Simulation summary

Q: What does r²SCANh give for Li7N2Cl [Cmmm]?
A: The calculated least direct gap is 3.19 eV, the density is 1.61 g/cm³ and the energy above competing phases is 87 meV/atom.

Task: estimate the PBE0 result for RbSbF6 (rubidium hexafluoroantimonate) [R-3, #148].
Answer: calculated least direct gap 8.52 eV, density 3.76 g/cm³ and energy above competing phases -271 meV/atom

Task: estimate the r²SCAN+rVV10 result for SbO2F [Cmc2_1, #36].
Answer: calculated least direct gap 2.38 eV

Task: estimate the HSEsol result for Cs2NaBi [P6_3/mmc, #194].
Answer: calculated least direct gap 0.61 eV, density 4.50 g/cm³ and energy above competing phases -17 meV/atom